Computed values

crystal & symmetry & system & method & result \\
\hline
VCoNi$_{3}$Si$_{7}$ (vanadium cobalt nickel silicide) & Amm2 & As dopant on a Si site (site 3 of 5), 1/14 substitution & PBEsol & substitution energy 0.94 eV \\
K$_{2}$Rb$_{2}$OBr$_{2}$ & I4/mmm & neutral vacant O site, 35 atoms/cell & HSE06 & calculated largest energy gap near the Fermi level 1.558 eV \\